Calculated properties

We ran TPSS on NbVB8 [C2/m] and found that its electronic density of states near the Fermi level (within about 0.4 eV) is 0.305 states/eV per atom. We ran MACE-MPA-0 (machine-learned potential) on ZnCa3O4 [Cmmm, no. 65] (-1.6% axial strain in the [001] direction) and found that its elastic strain energy is 1.458 meV/atom and its uniaxial tensile stress (negative in compression) is -2.311 GPa.